Simulation summary

AlInB2O6 in R-3
functional: PBEsol
electron band mass: 0.61 m₀

monoclinic SnGe2Si9 in Cm, no. 8
functional: PBEsol
remark: doubtful: the gap is so narrow that the bands may be inverted
electron band mass: 0.27 m₀

monoclinic Pb4SeSTe2 in P2/m, no. 10
functional: PBEsol
electron band mass: 0.12 m₀

HfZr3O8 in P1
functional: PBEsol
electron band mass: 1.39 m₀

orthorhombic In2Ga2SbP3 in Fmm2, no. 42
functional: PBEsol
electron band mass: 0.05 m₀

rhombohedral BiSbI6 in R3, no. 146
functional: PBE+D3(BJ)
electron band mass: 0.50 m₀

monoclinic ordered Ga0.6Al0.4P in Cm, no. 8
functional: PBEsol
remark: doubtful
electron band mass: 0.35 m₀

cubic caesium lead triiodide
functional: PBE+D3(BJ)
electron band mass: 0.17 m₀

monoclinic Mg2CdZn3O6 in C2, no. 5
functional: PBE+D4
electron band mass: 0.20 m₀

PbCdSSe in R3m
functional: PBE
electron band mass: 0.16 m₀

monoclinic InGaAlAs3 in Cm, no. 8
functional: PBE
electron band mass: 0.03 m₀

monoclinic Sn3PtSe4S4 in C2/m, no. 12
functional: PBEsol
remark: doubtful: the gap is so narrow that the bands may be inverted
electron band mass: 0.53 m₀

Mo2S3Te in Cm, sheet, 2 layers
functional: GLLB-SC
electron band mass: 0.50 m₀

W2Mo2SeS3Te4, nanosheet
functional: PBE
electron band mass: 0.78 m₀

monoclinic Y3In3Al2N8 in Cm, no. 8
functional: LDA
electron band mass: 0.45 m₀

rhombohedral HfSiC2 in R3m, no. 160
functional: r2SCAN
remark: doubtful
electron band mass: 0.62 m₀